Calculated properties

compound	space group	system	method	remark	work function φ [eV]
CoFeSrSi2	-	slab model of the (100) surface, roughly 12 angstroms thick	r²SCAN	doubtful	3.83
ordered ZrIn0.5Al0.5 (110)	P4/mmm	d_slab = 8.6 Å	r²SCAN	-	3.83
Pd2SrSi2 (100)	I4/mmm	d_slab = 10.7 Å	AM05	-	3.38
ZnCu2RuY4 (11-20)	R-3m	d_slab = 7.3 Å	GGA-PBEsol	-	3.39